Calculated properties

AlN (P63mc) with Pb on 2.78% of the Al sites (1.3×10²¹ cm⁻³), periodic array of neutral dopants, at the undoped r2SCAN lattice, no spin-orbit coupling by HSE06 on r2SCAN geometries (remark: not checked against measurements) -> mean energy of the majority-spin Pb p level in the conduction band (above the valence band edge) 6.26 eV, bottom of the majority-spin Pb p level in the conduction band (above the valence band edge) 6.13 eV, top of the majority-spin Pb p level in the conduction band (above the valence band edge) 6.35 eV, filling of the majority-spin Pb p level in the conduction band 0.0 %, share on Pb of the majority-spin Pb p level in the conduction band 33 %